DFT results

Crystal  Case  Method  Remark  Shortest Rh–Si distance around Rh (×3) [angstrom]  Longitudinal force constant Φ$_{L}$(Rh–Si) for the 3 Si atoms nearest to Rh [eV/Å²]  d(Rh–Si) for the 4th nearest Si atom [angstrom]  Rh–Si stretching force constant for the 4th nearest Si atom [eV/Å²]
4H-SiC  Rh dopant on a C site, 4H, C(k) site, q = +1  HSE06  from a small supercell, whose images affect the defect strongly  2.20  14.0  2.25  10.3